Simulation summary

With PET-OMat-S+D3(BJ) (machine-learned potential), we obtain for tetragonal ZnCdS₂ (zinc cadmium sulfide) (P4̄m2, No. 115) an excess enthalpy over a mechanical mixture of F4̄3m ZnS and F4̄3m CdS of 16.35 meV per atom.